Simulation summary

Calculations on an O atom (neighbours In at 2.12 Å (which has 4 O), Ga at 2.12 Å (6 O), In at 2.13 Å (6 O), In at 2.42 Å (6 O); 2.21 Å from the defect) at an O vacancy (charge +2; the missing O was bonded to 3 In and 1 Ga; nearest metals In at 2.1 Å, Ga at 2.3 Å, In at 2.5 Å, In at 3.0 Å and Ga at 3.3 Å) in amorphous InGaZnO4 (a-InGaZnO4) (convolved with a 1 eV broadening function, energies calibrated on the observed peak of ZnO) with LAK with a full core hole on r2SCAN geometries (remark: such values missed their lab check; a learned potential made the glass; includes a lasting rearrangement of the glass) yield a leading-edge position of the O K-edge XAS at σ_abs = 0.25 Mb of 531.28 eV, a spectral centroid E_c of the oxygen K-edge absorption in the range 528 to 548 eV of 538.35 eV, an energy position of peak 1 of 2 in the O K-edge X-ray absorption near-edge structure of 534.7 eV and an O K-edge absorption peak energy (2nd of 2 peaks) of 546.9 eV.